Formula  Space group  Functional  Result  measured
Li2Sb  P-62m  PBEsol  mass per unit volume 3.94 g/cm3; N(EF) 0.27 per eV per atom  Li2Sb (Mg2Ga type, P-62c): density 3.79 g/cm³ (directly measured density)
Ag3ICl4  C2/m  r2SCAN+D4  mass per unit volume 5.12 g/cm3; energy relative to competing phases 21 meV/atom  -